Calculated properties

With r2SCAN, with independent particles, we obtain for Hf5TiC5 (space group C2/m) a film k at 365 nm of 1.98 and a real part of the film's complex refractive index at 365 nm of 2.53. Calculations on wurtzite GaAs with r2SCAN+rVV10 with the gap of HSE06, with independent particles yield a film k at 365 nm of 0.94 and a real part of the film's complex refractive index at 365 nm of 4.38. With r2SCAN+U with the gap of HSE06, with independent particles, we obtain for La2ZnNiO6 (space group P21/c) a film k at 365 nm of 2.12 and a real part of the film's complex refractive index at 365 nm of 2.49. With r2SCAN, with independent particles, we obtain for Ni3Sn-type Ni3In a film k at 365 nm of 2.05 and a real part of the film's complex refractive index at 365 nm of 1.75.